Calculated properties

At the r²SCAN level, ordered Y-for-Ru substitution (1 per 16 Ru sites) in ruthenium metal (space group P63/mmc) (neutral Ru15Y supercell, space group P-6m2, uniaxial tension along [0001], all other stress components relaxed) (remark: run without spin, though a magnetic state lies lower at the highest stress) shows a distance between the Ru-Ru neighbours that the load stretches most (at 0% tensile strain) of 2.691 Å, a distance between the Ru-Ru neighbours that the load stretches most (at 1% tensile strain) of 2.710 Å, a distance between the Ru-Ru neighbours that the load stretches most (at 2.5% tensile strain) of 2.739 Å, a distance between the Ru-Ru neighbours that the load stretches most (at 5% tensile strain) of 2.796 Å, a distance between the Ru-Ru neighbours that the load stretches most (at 7.5% tensile strain) of 2.879 Å and a distance between the Ru-Ru neighbours that the load stretches most (at 10% tensile strain) of 2.989 Å.